Computed values

amorphous Ga-Zn-O with Ga:Zn = 1:1, O atom (neighbours Ga at 1.90 Å (which has 4 O), Zn at 1.99 Å (4 O), Zn at 2.00 Å (4 O), Zn at 2.04 Å (3 O); 3.24 Å from the defect) at an O vacancy holding one H (charge 0; as H on metal; the missing O was bonded to 1 Ga and 2 Zn; nearest metals Ga at 1.6 Å, Zn at 1.7 Å, Zn at 2.3 Å, Ga at 3.2 Å and Ga at 3.4 Å)
functional: LAK on r2SCAN geometries
remark: not checked against measurements; a learned potential made the glass; this form is never the stable one in HSE06
¹⁷O isotropic hyperfine coupling constant: -30.3 MHz
smallest-magnitude principal value of the ¹⁷O hyperfine tensor: -22.2 MHz
¹⁷O hyperfine tensor eigenvalue of second-largest magnitude: -22.4 MHz
largest-magnitude ¹⁷O A-tensor principal component: -46.4 MHz

short-circuited metal-insulator-metal stack of hexagonal wurtzite AlN(0001) with SrO-terminated SrVO₃(001) on both sides, 8 cation planes thick, cubic perovskite SrVO3 strained to fit the film, single domain, at the interface that the polarization points away from
functional: r2SCAN+rVV10
remark: not checked against measurements; an electrode reconstructed; an interface reacted
film–electrode spacing, measured from the outermost cations to the first electrode plane: 2.70 Å
Δz_buckling (first electrode layer): 2.88 Å
areal Bader charge density of the nearer half of the electrode: 2.30 e/nm²
average net charge on the film's outermost nitrogen atoms from Bader analysis: -2.19 e
greatest out-of-plane protrusion of the film's N atoms past its interfacial cation layer: 3.07 Å

Al(EtCp)(CH3)2 adsorbed on Al/Co-terminated CoAl(110)
functional: RPBE//rev-vdW-DF2
remark: the same calculation in rev-vdW-DF2 missed its lab check; some starts fell apart, so it may be short-lived
ΔE_ads (negative for stable adsorption): -0.40 eV
energy of formation from Al(s), CH₄(g) and H₂(g): 8.94 eV

Si–Si bond scission in Si(SiH₃)₂(OH)-SiH₃ (Si cluster model) by aqueous F⁻ in the presence of NH₄⁺, associative mechanism, 3 additional explicit waters, preformed etchant complex at 1 mol/L
functional: B3LYP-D4/C-PCM
remark: this method missed its lab check
Gibbs free energy increase at 25 °C between the two points that define the ωB97M-V barrier: 81.9 kJ/mol

gaseous SnCl3(OSiMe3), name: trichloro(trimethylsiloxo)tin
functional: binary-encounter-Bethe (BEB) theory on Hartree-Fock orbitals with an ωB97M-V threshold
remark: not checked against measurements
k_iz (Maxwellian, T_e = 2 eV): 2.8e-16 m³/s
k_iz (Maxwellian, T_e = 3 eV): 3.1e-15 m³/s
k_iz (Maxwellian, T_e = 5 eV): 2.5e-14 m³/s
k_iz (Maxwellian, T_e = 10 eV): 1.5e-13 m³/s

amorphous In-Ga-Zn oxide (In:Ga:Zn = 1:4:1), O atom (bonded to 3 Ga; 2.73 Å from the defect) at interstitial H (charge -1; as H on metal; nearest metals Ga at 1.6 Å, Zn at 2.5 Å, Ga at 2.7 Å, In at 2.9 Å and In at 3.3 Å)
functional: HSE06 on r2SCAN geometries
remark: such values missed their lab check; a learned potential made the glass; usually not the lowest form at this charge
¹⁷O quadrupole coupling constant (C_Q): 4.40 MHz

oxygen vacancy (V_O) in amorphous indium gallium zinc oxide with In:Ga:Zn = 2:1:1, 171-atom model no. 2, E_F = E_CBM, chemical potential from ½O₂
functional: HSE06 (relaxed in HSE06)
remark: a learned potential made the glass; not checked against measurements
formation energy E^f[X^q] of the lowest-energy site, q = 0: 2.59 eV

Ru(CH2C(CH)CH2) adsorbed on Ru/Si-terminated CsCl-type RuSi(110)
functional: r2SCAN+rVV10//rev-vdW-DF2
remark: the same calculation in rev-vdW-DF2 missed its lab check
energy of formation from Ru(s), CH₄(g) and H₂(g): 5.39 eV

the gas-phase dissociative electron attachment e⁻ + TeOBr → TeO + Br⁻
functional: B2GP-PLYP-D3(BJ)//ωB97X-D3(BJ)
remark: not checked against measurements
thermodynamic energy threshold E_thr at 0 K: -1.31 eV

splitting of chemisorbed Al(CH₃)₂BrCl into adsorbed Al(CH₃)₂Cl and a bromine adatom on Al-terminated Al₃Ta(110)
functional: RPBE//rev-vdW-DF2
remark: this method puts whole depositions too far uphill
ΔE_r (each adsorbed species calculated separately): -0.09 eV

fluorinated β-phase Ga₂O₃(010) with 11.6 F per square nanometre, ligand transfer F* + SiHCl(CH3)2 → H* + SiFCl(CH3)2, which hands H to a top Ga atom (originally bonded to 3 F and 2 O), 1.37 nm² supercell
functional: rev-vdW-DF2//r2SCAN+rVV10
remark: not checked against measurements; the surface is metastable, as it has a lower form
pre-reaction adsorption energy, negative for a bound state: -0.86 eV
overall reaction energy, separated reactants to separated products: -0.61 eV
ΔE from separated reactants to adsorbed products, prior to desorption: -1.35 eV
desorption energy (E_des) of the gas-phase product: 0.74 eV

free-standing (100) slab of polar orthorhombic (Pca21) Hf₀.₅Zr₀.₅O₂ with 6 cation layers, +1.5% in-plane biaxial strain, no adsorbates, polar axis along [001], Hf and Zr on alternating planes
functional: r2SCAN+rVV10
remark: not checked against measurements; it may have no barrier to the lower form; only metastable
interlayer spacing between cation layers 1 and 2 (numbered from the positively polarized surface): 2.628 Å
interlayer spacing between cation layers 2 and 3 (numbered from the positively polarized surface): 2.624 Å
interlayer spacing between cation layers 3 and 4 (numbered from the positively polarized surface): 2.616 Å
interlayer spacing between cation layers 4 and 5 (numbered from the positively polarized surface): 2.624 Å
interlayer spacing between cation layers 5 and 6 (numbered from the positively polarized surface): 2.635 Å

amorphous In-Ga-Zn-O (In:Ga:Zn = 2:1:3), O vacancy holding one H (charge 0; as H on metal; the missing O was bonded to 2 In and 2 Zn; nearest metals Zn at 1.9 Å, In at 2.0 Å, Zn at 2.0 Å, In at 2.5 Å and In at 3.5 Å)
functional: LAK on r2SCAN geometries
remark: not checked against measurements; a learned potential made the glass; it may ionize in a larger cell; this form is never the stable one in HSE06
In, Ga and H hyperfine-induced ESR width (SD of the full spectrum about its centre): 550.8 mT
square root of the second central moment of the full EPR spectrum due to In, Ga and H hyperfine interactions without the nucleus contributing most: 14.6 mT
fractional spin participation ratio in a supercell of approximately 160 atoms: 0.036

bare Cu(111), H2O adsorbed on a full inhibitor layer of ethanol (bound by EtOH → C2H5O* + ½ H2; 4.7 per nm²), 1.48 nm² cell
functional: transition-state theory on r2SCAN+rVV10
remark: this method missed its lab check on layers' densities and losses; includes a rearrangement of the surface
Arrhenius E_a for molecular desorption at 250 °C: 0.45 eV
log10 of the pre-exponential factor for molecular desorption in s⁻¹ at 250 °C: 16.9
base-10 logarithm of the rate constant for desorption of the intact molecule in s⁻¹ at 150 °C: 11.5
base-10 logarithm of the rate constant for desorption of the intact molecule in s⁻¹ at 250 °C: 12.5

CF₃COOH adsorbed on the clean α-Al₂O₃(0001) surface, coverage 0.73 per nm², reacted: split into C2O2F3 (on Al) and H (on O), 1 O-H bond opened
functional: RPBE-D3//r2SCAN+rVV10
remark: not checked against measurements; other products may be lower
reactive adsorption energy from the gas (negative if exothermic): -2.19 eV

SiC (space group F-43m), recoiling C atom, bonded to 4 Si, 184-atom cell at 0 K, kicked about 3° off [-1-1-1], 3° from pointing at a bonded neighbour, on a line that passes 0.1 Å from the Si atom 1.9 Å ahead
functional: r2SCAN molecular dynamics
maximum PKA displacement at a recoil energy of 11.9 eV: 1.04 Å
maximum PKA displacement at a recoil energy of 14.3 eV: 1.15 Å
maximum PKA displacement at a recoil energy of 17.2 eV: 1.26 Å
maximum PKA displacement at a recoil energy of 20.6 eV: 1.37 Å
maximum PKA displacement at a recoil energy of 24.8 eV: 1.49 Å
maximum PKA displacement at a recoil energy of 29.7 eV: 1.61 Å

bare W(110) slab, inhibitor layer of 1,3-dimethylimidazol-2-ylidene (bound by IMe → C5H7N2* + ½ H2), surface cell area 1.48 nm²
functional: optB88-vdW//r2SCAN+rVV10
remark: r2SCAN+rVV10 missed its lab check on layers' densities and losses; the full layer is bonded otherwise than a lone molecule
reaction energy per newly adsorbed molecule as the surface density rises from 2.7 to 3.4 molecules/nm²: -2.15 eV
reaction energy per newly adsorbed molecule as the surface density rises from 3.4 to 4 molecules/nm²: -1.16 eV

AlHBr adsorbed on Al-terminated γ-TiAl(110)
functional: rev-vdW-DF2
remark: some starts fell apart, so it may be short-lived
q_ads (Bader): -0.80 e
adsorption-induced work function shift Δφ for a surface area of 1.37 nm² per adsorbate: 0.38 eV
maximum harmonic vibrational wavenumber of the adsorbate: 1298 cm-1

InGaZnO₄ (amorphous), reaction Zn-O + H2O → Zn-OH + H-O of one molecule with one Zn-O bond, at one 1.99 Å bond picked for a low product, with the attacked Zn bonded to 4 O, and the leaving O to 1 Ga, 1 Zn and 1 In at angles of 100° and 116° to the bond
functional: rev-vdW-DF2 on r2SCAN+rVV10 geometries
remark: the same calculation in r2SCAN+rVV10 missed its lab check on reaction energies; a learned potential made the glass; other bonds change too; the search is unsure in glasses with a metal; the molecule falls apart with no barrier; includes a lasting rearrangement of the glass
reaction energy ΔE referenced to the isolated molecule and the bare glass, negative if favorable: -0.32 eV

the gas-phase dissociative ionization e⁻ + B(OEt)2 → B(OEt)⁺ + OEt + 2 e⁻
functional: r2SCAN-D4//ωB97X-D3(BJ)
remark: not checked against measurements; a structure keeps a stray imaginary mode
thermodynamic energy threshold E_thr at 0 K: 12.18 eV

beta′-AuZn, (001) single crystal, transport along [100], fully diffuse surface scattering (p = 0)
functional: r2SCAN + a Boltzmann size-effect model
remark: not checked against measurements; its bulk resistivity comes from a calculation that missed its lab check; the phonons aren't converged; the lattice has imaginary phonons at 295 K in one or more functionals
resistivity of a 5 nm wide square wire at 295 K: 28.5 uOhm cm
resistivity of a 10 nm wide square wire at 295 K: 19.9 uOhm cm
resistivity of a 20 nm wide square wire at 295 K: 15.2 uOhm cm

an O vacancy holding one H in amorphous In-Ga-Zn oxide (In:Ga:Zn = 3:2:1), charge -1, with H bonded to In at 1.86 Å, In at 1.88 Å, and 2.56 Å from the nearest O
functional: r2SCAN
remark: a learned potential made the glass; this method's wavenumbers just missed their lab check
highest-frequency H vibrational mode (harmonic): 1561 cm-1
net atomic charge of H from Bader analysis: -0.47 e

α-cristobalite SiO2(101) with 4.9 single silanols per nm², surface O atom (bonded to H, and to Ge of the adsorbate; accepting an H bond from O, donating an H bond to O; 1.4 Å above the adsorbate-free surface's top heavy atom) beside reacted GeF4 (split into F3GeHO (with OH from the slab, with no bond to the surface) and F (on Si)), coverage 0.61 per nm²
functional: HSE06 ΔSCF on r2SCAN+rVV10 geometries
remark: its lab check passed, but had no case like this; other products may be lower
O 1s BE (vs. E_vac of the adsorbate-free surface, one-point calibration to experiment): 538.78 eV
ΔBE(O 1s) vs. the substrate peak: 0.83 eV

fluorinated hexagonal wurtzite (P6_3mc) ZnO(101̄0) with 11.9 F/nm², reaction Zn(N2H4)* + 2 F* → Zn vacancy + ZnF2(N2H4)(g) at a top Zn atom (originally bonded to 4 F and 1 O), 1.34 nm² supercell
functional: r2SCAN+rVV10
remark: not checked against measurements; the surface is metastable, as it has a lower form
E_des(etch product): 3.20 eV